Calculated properties

Cd4SSe2Te in R3m
functional: DFT (r2SCAN)
calculated density: 5.399 g cm⁻³
mean nearest-neighbor separation: 2.640 Å
unit-cell parameter a: 4.368 Å
lattice constant c: 42.85 Å
mean Cd-site bond distance (CN = 4): 2.679 Å

V4MnIr5 in P4/mmm
functional: DFT (r2SCAN)
calculated density: 14.54 g cm⁻³
mean nearest-neighbor separation: 2.636 Å
unit-cell parameter a: 2.796 Å
lattice constant c: 17.82 Å
mean Mn-site bond distance (CN = 12): 2.742 Å

CdMg2ZnS4 in P3m1, P3m1 order with 30% unlike pairs
functional: hybrid DFT (HSE06)
calculated density: 3.248 g cm⁻³
mean nearest-neighbor separation: 2.425 Å
unit-cell parameter a: 4.003 Å
lattice constant c: 26.13 Å

C4H12F4O2Se2Sn2 in P-1
functional: HSE06+D3
calculated density: 2.927 g cm⁻³
mean nearest-neighbor separation: 1.409 Å
unit-cell parameter a: 5.864 Å
unit-cell parameter b: 7.621 Å
lattice constant c: 7.945 Å
avg. 1NN shell distance (Se site): 1.712 Å

MgY2Pd3 in P4/mmm
functional: DFT (r2SCAN)
calculated density: 7.349 g cm⁻³
mean nearest-neighbor separation: 2.917 Å

CoPtIr2Si4 in Pm
functional: DFT (PBEsol)
calculated density: 11.44 g cm⁻³
mean nearest-neighbor separation: 2.355 Å
unit-cell parameter a: 5.391 Å
unit-cell parameter b: 3.341 Å
lattice constant c: 6.050 Å
β (conventional cell): 90.45 degrees

Ti2TaRu in Ama2
functional: DFT (r2SCAN)
calculated density: 9.714 g cm⁻³
mean nearest-neighbor separation: 2.557 Å
unit-cell parameter a: 5.143 Å
unit-cell parameter b: 7.318 Å
lattice constant c: 6.864 Å
mean Ru-site bond distance (CN = 12): 2.828 Å

Pb3CGe2 in P-4m2
functional: DFT (r2SCAN)
calculated density: 7.920 g cm⁻³
mean nearest-neighbor separation: 2.559 Å
unit-cell parameter a: 4.223 Å
lattice constant c: 18.32 Å
avg. 1NN shell distance (Pb site): 2.565 Å

ordered GaSb0.5As0.5 in P-6m2
functional: DFT (r2SCAN)
calculated density: 6.459 g cm⁻³
mean nearest-neighbor separation: 2.693 Å
unit-cell parameter a: 3.835 Å
lattice constant c: 20.36 Å
avg. 1NN shell distance (Ga site): 2.826 Å

RuS4 in C2/c
functional: r2SCAN+D3(BJ)
calculated density: 3.474 g cm⁻³
mean nearest-neighbor separation: 2.068 Å
unit-cell parameter a: 10.74 Å
unit-cell parameter b: 5.225 Å
lattice constant c: 7.949 Å
β (conventional cell): 100.6 degrees

LuCo2In in Pmma
functional: DFT (r2SCAN)
calculated density: 9.705 g cm⁻³
mean nearest-neighbor separation: 2.569 Å
unit-cell parameter a: 4.918 Å
unit-cell parameter b: 3.974 Å
lattice constant c: 7.137 Å
mean Lu-site bond distance (CN = 13): 3.079 Å

VCrGaC in P-3m1
functional: DFT (r2SCAN)
calculated density: 6.751 g cm⁻³
mean nearest-neighbor separation: 2.144 Å

TaWO4 in Pmn21
functional: DFT (r2SCAN)
calculated density: 10.36 g cm⁻³
mean nearest-neighbor separation: 1.983 Å
unit-cell parameter a: 2.773 Å
unit-cell parameter b: 9.953 Å
lattice constant c: 4.978 Å
mean W-site bond distance (CN = 6): 2.037 Å

BaNb6O16 in Amm2
functional: hybrid DFT (HSE06)
calculated density: 5.262 g cm⁻³
mean nearest-neighbor separation: 1.953 Å
unit-cell parameter a: 3.850 Å
unit-cell parameter b: 10.33 Å
lattice constant c: 15.09 Å
mean Ba-site bond distance (CN = 9): 2.760 Å

BeCu2SiSe4 in Amm2
functional: DFT (r2SCAN)
calculated density: 5.035 g cm⁻³
mean nearest-neighbor separation: 2.291 Å

Mn2CoIn in F-43m, +2.4% biaxial strain in the (001) plane
functional: DFT (PBEsol)
remark: doubtful
calculated density: 8.720 g cm⁻³
mean nearest-neighbor separation: 2.600 Å
shortest Mn nearest-neighbour distance: 2.600 Å
maximum first-shell bond length around manganese: 2.600 Å
lattice strain Δd/d_0 of the (001) planes: -2.827 %

In2O in R-3m
functional: r2SCAN+D3(BJ)
calculated density: 6.859 g cm⁻³
mean nearest-neighbor separation: 2.410 Å
unit-cell parameter a: 3.172 Å
lattice constant c: 40.95 Å
mean In-site bond distance (CN = 3): 2.413 Å
expt.: In2O (phase not stated): density = 6.99 g/cm³

In4GaN4Bi in R3m
functional: DFT (r2SCAN)
calculated density: 6.965 g cm⁻³
mean nearest-neighbor separation: 2.190 Å
unit-cell parameter a: 3.504 Å
lattice constant c: 53.41 Å
mean N-site bond distance (CN = 4): 2.149 Å

Ag2MnSiSSe3 in Cm
functional: DFT (PBEsol)
calculated density: 5.127 g cm⁻³
mean nearest-neighbor separation: 2.317 Å
unit-cell parameter a: 7.864 Å
unit-cell parameter b: 7.953 Å
lattice constant c: 7.069 Å
β (conventional cell): 123.7 degrees

Zn2Si2AsP2Sb in P1
functional: DFT (r2SCAN)
calculated density: 4.313 g cm⁻³
mean nearest-neighbor separation: 2.339 Å
unit-cell parameter a: 5.597 Å
unit-cell parameter b: 5.625 Å
lattice constant c: 6.687 Å
mean Si-site bond distance (CN = 4): 2.369 Å

BaAgCu2 in R-3m
functional: DFT (r2SCAN)
calculated density: 6.588 g cm⁻³
mean nearest-neighbor separation: 2.720 Å
unit-cell parameter a: 4.458 Å
lattice constant c: 16.35 Å
mean Cu-site bond distance (CN = 6): 2.635 Å

Re2MoTe6 in P-6m2
functional: r2SCAN+rVV10
calculated density: 8.352 g cm⁻³
mean nearest-neighbor separation: 2.702 Å
unit-cell parameter a: 3.643 Å
lattice constant c: 21.35 Å
mean Re-site bond distance (CN = 6): 2.682 Å

Y2Si2S7 in C2/m
functional: DFT (r2SCAN)
calculated density: 2.832 g cm⁻³
mean nearest-neighbor separation: 2.221 Å
unit-cell parameter a: 8.697 Å
unit-cell parameter b: 10.79 Å
lattice constant c: 5.851 Å
β (conventional cell): 101.8 degrees

Hf4CoNi3Ge4 in I-42m
functional: DFT (r2SCAN)
calculated density: 11.25 g cm⁻³
mean nearest-neighbor separation: 2.530 Å
unit-cell parameter a: 5.360 Å
lattice constant c: 12.73 Å
mean Hf-site bond distance (CN = 9): 2.768 Å